PI3 in P63cm, hexagonal was studied in r2SCAN+rVV10, where its total magnetic moment per atom equals 0.00 μB/atom.

GeI2 in Pnma was studied in r2SCAN+rVV10, where its total magnetic moment per atom equals 0.00 μB/atom.

SrPbAlNbO6 in F-43m, cubic was studied in DFT (LDA), where its total magnetic moment per atom equals 0.00 μB/atom.

CuPSe in Cc, monoclinic was studied in DFT (r2SCAN), where its total magnetic moment per atom equals 0.00 μB/atom.